DFT results

## LaRh4Ge2 in No. 136
optB88-vdW results
D(E) averaged from about 0.4 eV below to about 0.4 eV above EF: 0.713 states/eV per atom

## PtZn7Ag in Fmm2
r2SCAN+D3(BJ)+SOC results
D(E) averaged from about 0.4 eV below to about 0.4 eV above EF: 0.237 states/eV per atom

## V2Pd in Fd-3m, neutral V vacancy, 24-atom cell
HSEsol results
remark: doubtful: the average over energy may be far from the value at the Fermi level itself, and can even change the other way
D(E) averaged from about 0.4 eV below to about 0.4 eV above EF: 0.661 states/eV per atom

## RhAg8 in I4/mmm
LDA results
D(E) averaged from about 0.4 eV below to about 0.4 eV above EF: 0.471 states/eV per atom

## Zr5Co2Ga in I4/mcm, Sn substituting for Ga, 1 in 4
PBEsol results
D(E) averaged from about 0.4 eV below to about 0.4 eV above EF: 1.198 states/eV per atom

## Mg9In2Sn in P4/mmm, neutral Mg vacancy (site 2 of 4), 24-atom cell
LDA results
D(E) averaged from about 0.4 eV below to about 0.4 eV above EF: 0.393 states/eV per atom

## RhPt2Zn in No. 65, neutral platinum-site vacancy, supercell of 32 atoms
r2SCAN+SOC results
D(E) averaged from about 0.4 eV below to about 0.4 eV above EF: 0.761 states/eV per atom

## Hf3TaNi2 in Fmm2, neutral Ni-on-Hf antisite (next to 7 Hf, 4 Ni and 4 Ta), 36-atom cell
r2SCAN results
D(E) averaged from about 0.4 eV below to about 0.4 eV above EF: 0.926 states/eV per atom

## 1T-VS2 in No. 164, tellurium incorporated on the vanadium sublattice, with 11.1% tellurium
rVV10 results
D(E) averaged from about 0.4 eV below to about 0.4 eV above EF: 0.676 states/eV per atom
spin polarisation of the electronic states near the Fermi level: 5.05 %
total spin magnetic moment of the cell: 1.519 μ_B
maximum local spin moment: 0.526 μ_B

## L12 CrPt3 in No. 221, copper incorporated on the platinum sublattice, on 1 of 24 sublattice sites
HSE06 results
D(E) averaged from about 0.4 eV below to about 0.4 eV above EF: 0.598 states/eV per atom
spin polarisation of the electronic states near the Fermi level: 16.99 %
total spin magnetic moment of the cell: 26.14 μ_B
maximum local spin moment: 3.475 μ_B

## Zr2Nb2CN in No. 99, vanadium incorporated on the niobium sublattice (next to 4 C and 1 N), on 1 of 8 sublattice sites
PBEsol results
D(E) averaged from about 0.4 eV below to about 0.4 eV above EF: 0.771 states/eV per atom

## W5Mo4 in No. 139
r2SCAN results
D(E) averaged from about 0.4 eV below to about 0.4 eV above EF: 0.496 states/eV per atom

## Sc3Co2Ga in P4/mmm, neutral Sc vacancy (13-fold site), 24-atom cell
HSE06 results
D(E) averaged from about 0.4 eV below to about 0.4 eV above EF: 0.337 states/eV per atom
spin polarisation of the electronic states near the Fermi level: 30.02 %
maximum local spin moment: 1.487 μ_B

## CaRhP in No. 198, carbon incorporated on the phosphorus sublattice, on 1 of 8 sublattice sites
r2SCAN+SOC results
D(E) averaged from about 0.4 eV below to about 0.4 eV above EF: 0.354 states/eV per atom

## Zr2VAl3 in R-3m, neutral Zr vacancy, 24-atom cell
LDA results
D(E) averaged from about 0.4 eV below to about 0.4 eV above EF: 0.805 states/eV per atom
total spin magnetic moment of the cell: 0.000 μ_B
maximum local spin moment: 0.000 μ_B

## Sc6OsTe2 in No. 189, iodine incorporated on the tellurium sublattice, on 1 of 6 sublattice sites
HSE12s results
D(E) averaged from about 0.4 eV below to about 0.4 eV above EF: 0.695 states/eV per atom

## La2ScRh4P3 in No. 115
HSEsol results
D(E) averaged from about 0.4 eV below to about 0.4 eV above EF: 0.356 states/eV per atom

## Ta8ScV15 in No. 166
HSE06 results
D(E) averaged from about 0.4 eV below to about 0.4 eV above EF: 0.986 states/eV per atom

## YbNiAl in No. 157, scandium incorporated on the ytterbium sublattice, on 1 of 9 sublattice sites
r2SCAN results
D(E) averaged from about 0.4 eV below to about 0.4 eV above EF: 2.957 states/eV per atom

## NbW2CrN2 in P4mm
OFR2 results
D(E) averaged from about 0.4 eV below to about 0.4 eV above EF: 0.365 states/eV per atom

## Ga6Al2N7P in No. 156, neutral gallium-site vacancy (site 4 of 6), supercell of 48 atoms
HISS results
D(E) averaged from about 0.4 eV below to about 0.4 eV above EF: 0.110 states/eV per atom

## Pt4SSe7 in P3m1, Br substituting for Se (site 1 of 7), 1 in 21
r2SCAN+D3(BJ) results
D(E) averaged from about 0.4 eV below to about 0.4 eV above EF: 0.266 states/eV per atom

## ScZnGaAl in No. 47, hafnium incorporated on the scandium sublattice, on 1 of 8 sublattice sites
PBEsol results
D(E) averaged from about 0.4 eV below to about 0.4 eV above EF: 0.307 states/eV per atom

## Hf4AuC2S in No. 187, nitrogen incorporated on the carbon sublattice, on 1 of 8 sublattice sites
HSE06 results
D(E) averaged from about 0.4 eV below to about 0.4 eV above EF: 0.364 states/eV per atom

## ScPtAl in Pnma
r2SCAN+SOC results
D(E) averaged from about 0.4 eV below to about 0.4 eV above EF: 0.482 states/eV per atom

## Sc4Pd2Al in No. 166, neutral interstitial aluminum, supercell of 28 atoms
HSE06 results
D(E) averaged from about 0.4 eV below to about 0.4 eV above EF: 0.479 states/eV per atom

## Ca2LaRh in No. 63, cobalt incorporated on the rhodium sublattice, on 1 of 6 sublattice sites
HSE06 results
D(E) averaged from about 0.4 eV below to about 0.4 eV above EF: 0.609 states/eV per atom

## NbO in No. 221, lithium incorporated on the niobium sublattice, with 16.7% lithium
MN12-L results
D(E) averaged from about 0.4 eV below to about 0.4 eV above EF: 0.381 states/eV per atom

## LaAu2ZnGa in No. 119
GAM results
D(E) averaged from about 0.4 eV below to about 0.4 eV above EF: 0.724 states/eV per atom

## Hf2Zr2CN3 in P3m1, Bi substituting for Zr (next to 6 N), 1 in 8
PBEsol results
D(E) averaged from about 0.4 eV below to about 0.4 eV above EF: 0.263 states/eV per atom

## CuGa5O8 in F-43m
r2SCAN+D4 results
D(E) averaged from about 0.4 eV below to about 0.4 eV above EF: 0.472 states/eV per atom
spin polarisation of the electronic states near the Fermi level: -11.47 %
maximum local spin moment: 0.064 μ_B

## YCu6Ge2 in No. 123
SOGGA11 results
D(E) averaged from about 0.4 eV below to about 0.4 eV above EF: 0.330 states/eV per atom